Within GGA-PBEsol, anatase-phase TiO₂ with 1 Nd substituted for Ti and 1 H inserted interstitially in a cell of 8 formula units (lowest-energy configuration found, zero stress, space group P1) (remark: not checked against measurements; 4f levels left out) is found to have a calculated band gap of 2.37 eV.
Within r²SCAN+rVV10, Bi in place of Pb at the head-to-tail 90° domain wall on (101) in tetragonal PbTiO3 (charge +1, defect at (0, 0, 0) of the non-polar parent's cell, one defect per 89 Å² of wall) (remark: not checked against measurements; a lower bound) is found to have a barrier for the same area of wall without the defect of 0.043 eV.